Computed values

* ZrCoGe [Pnma], (010) surface, 9.7 Å film: HSE06 electron work function 4.33 eV
* Sc₂TeS [No. 160], (112̄0) surface plane, film 7.5 angstroms in thickness: v2-sregTM electron work function 3.57 eV
* CuTi₄Si₄ [No. 12], (010) surface plane, film 7.2 angstroms in thickness: SG4 electron work function 4.09 eV
* Ir2PdSi2 [P4/mbm], (100) surface, 17.5 Å film: LDA electron work function 5.30 eV
* IrPdSi2 [Pmc21], (110) surface, 9.0 Å film: vdW-DF electron work function 4.52 eV
* Y3Cu4Zn2 [C2/m], (110) surface, 11.6 Å film: LDA electron work function 3.78 eV
* Mg₂Sr₃Ba₃ [No. 71], (010) surface plane, film 8.9 angstroms in thickness: r²SCAN electron work function 2.49 eV
* Bi₃Mn₂, (0001)-oriented film, thickness: approx. 9 Å: HSE03 electron work function 3.82 eV
* Mn₅WTi₄ [No. 123], (110) surface plane, film 8.3 angstroms in thickness: PBEsol electron work function 4.71 eV
* D019 Ti3Sn [P63/mmc], (0001) surface, 9.4 Å film: LDA electron work function 4.59 eV
* In₃Te₂ [No. 166], (112̄0) surface plane, film 8.6 angstroms in thickness: HISS electron work function 4.35 eV
* Cr₅V₃ [No. 123], (110) surface plane, film 10.1 angstroms in thickness: HSE06 electron work function 4.83 eV